r2SCAN gives AcAg2BSe4 (space group I222) a mean atoms-in-molecules (AIM) basin volume for Ag of 20.9 Å^3, a mean atoms-in-molecules (AIM) basin volume for Ac of 25.5 Å^3, a mean atoms-in-molecules (AIM) basin volume for B of 6.7 Å^3 and a mean atoms-in-molecules (AIM) basin volume for Se of 27.6 Å^3.